First-principles data

Crystal & System & Method & Remark & Result \\
\hline
V_Ga decorated with H near the a-Al2O3/a-InGaZnO4 interface & 2.2 Å into the amorphous InGaZnO4 from interface 1 & TASK & one site in one model; one charge is only metastable; the glass itself may hold the carrier; the passivant doesn't stay bonded at the defect; includes a wider rearrangement of the stack; an unsure charge correction; its depth differs with its charge; the same calculation in HSE06 missed its lab check & transition level above valence band of amorphous InGaZnO4 (+4/+3) -0.15 eV; transition level above valence band of amorphous InGaZnO4 (+4/+2) -0.50 eV \\
oxygen vacancy near the a-SiO2/a-InGaZnO4 interface (model 2) & 0.5 Å into the amorphous InGaZnO4 from interface 2 & TASK & one site in one model; one charge is only metastable; the defect moves or rebonds away from this site; a lower structure may be missing; the same calculation in HSE06 missed its lab check & transition level above valence band of amorphous InGaZnO4 (+2/+1) 3.73 eV \\